| Crystal | Symmetry | System | Theory | Remark | Result |
|---|---|---|---|---|---|
| MgSeO₃ | #62 | - | BSE on r²SCAN | - | O K-edge XLD 2.27 Mb; energy of the first O K-edge peak below the conduction band minimum (BSE) 2.7 eV |
| γ-Fe₂WO₆ | - | - | r²SCAN+U | - | modulus of elasticity in shear 85 GPa; modulus of elasticity in tension 224 GPa |
| Mg₂CdZnS₄ | #121 | - | DFT-r2SCAN | - | lattice thermal conductivity along the most conductive direction at room temperature (BTE, r2SCAN) 10.87 W/m·K |
| (0001) Ti₂VMo₂ surface | #166 | - | DFT-r2SCAN | - | work function φ 3.6 eV |
| Na2PO3 | C2/m | - | r²SCAN, from the elastic constants | - | longitudinal sound velocity vl (polycrystalline average) 5.42 km s⁻¹; transverse elastic wave velocity vt of the polycrystalline material 3.08 km s⁻¹; elastic Debye temperature 420 K |
| La₄ZnTe₃ | #65 | - | r²SCAN+rVV10 | - | formation energy from the elements -1.4 eV per atom |
| NbIrSi | #62 | - | Ziman's formula (on r²SCAN's electron-phonon coupling, with PBEsol's spin-orbit correction) | - | r2SCAN phonon-limited temperature coefficient of resistivity α at room temperature with any correction for spin-orbit coupling 0.377 % per K |
| (0 1 0) Sr₅Nb₅O₁₇ surface | #58 | - | DFT-r2SCAN | - | surface energy σ 0.5 J/m² |
| NaMn₂(PO₄)(P₂O₇) | #15 | temperature: 300 | Boltzmann equation in r²SCAN | without scattering by spins | r2SCAN direction-averaged lattice thermal conductivity κL at room temperature 1.56 W/m·K; lattice thermal conductivity along the least conductive direction at room temperature (BTE, r2SCAN) 0.81 W/m·K; ratio of largest to smallest principal lattice thermal conductivity at room temperature from the phonon Boltzmann equation at the r²SCAN level 2.52 |
| YInS₃ | #19 | - | DFT-r2SCAN | - | total magnetic moment per atom 0.0 μB per atom |
| Sc₂GeS | #166 | - | DFT-HSE06 | - | total magnetic moment per atom 0.0 μB per atom |
| CdAlSbTe | R3m | - | Boltzmann equation in r²SCAN+rVV10 | - | relative coherence contribution to the lattice thermal conductivity at room temperature (BTE, r2SCAN) 0.49 %; ratio of largest to smallest principal lattice thermal conductivity at room temperature from the phonon Boltzmann equation at the r²SCAN level 1.38; lattice thermal conductivity along the least conductive direction at room temperature (BTE, r2SCAN) 6.57 W/m·K; mean relative phonon linewidth at room temperature (BTE, r2SCAN) 0.99 %; mean κ_lat at room temperature obtained by solving the phonon Boltzmann equation with r2SCAN force constants 8.25 W/m·K |